First-principles data

A Ga atom (bonded to 5 O; 3.59 Å from the defect) at an O vacancy holding one H (charge +1; as H on metal; the missing O was bonded to 3 Ga; nearest metals Ga at 1.9 Å, Ga at 2.2 Å, Ga at 2.5 Å, Ga at 3.4 Å and Ga at 3.4 Å) in a-In-Ga-O (cation ratio In:Ga = 1:5) was studied in r²SCAN (remark: not checked against measurements; a learned potential made the glass; includes a lasting rearrangement of the glass; without the cell's charged background, about 0.2 eV higher per unit of positive charge; with the core hole its sign may differ), where its initial-state Ga 1s core-level shift (CLS) from the mean Ga binding energy in the defect-free film equals 0.36 eV and its initial-state Ga 1s core-level binding energy shift relative to the same atom in the defect-free structure equals 0.42 eV.